| crystal | symmetry | case | functional | result |
|---|---|---|---|---|
| Ti4GaN2 | P63/mmc | (10-11) surface | DFT-r2SCAN | surface energy γ 2.06 J/m2 |
| Ba$_2$BiGa$_{11}$O$_{20}$ | Cm | - | DFT-r2SCAN | bulk modulus B 99 GPa |
| V$_2$CuC | P6$_3$/mmc | - | DFT-r2SCAN | formation energy from the elements -0.26 eV/atom |
| PbLa$_2$Te$_4$ (100) | I$\bar{4}$2d | - | the study of adsorption in HSE06 (starting from r²SCAN's structures) | hybrid-DFT (HSE06) adsorption energy for *H 1.11 eV |
| CaZnSn | P63mc | (10-13) surface | DFT-r2SCAN | surface energy γ 0.91 J/m2 |
| La$_3$Ga$_4$ | Immm | - | DFT-r2SCAN | G 34 GPa; modulus of elasticity 85 GPa |
| Ag$_2$ZnSiTe$_4$ | I$\bar{4}$ | neutral vacancy on the zinc sublattice (V$_\text{Zn}$) | DFT-r2SCAN | total magnetic moment difference (cell with one vacancy minus perfect cell) 0.00 μB |
| InGaN$_2$ | Pmc2$_1$ | - | DFT-r2SCAN | G 78 GPa; modulus of elasticity 202 GPa |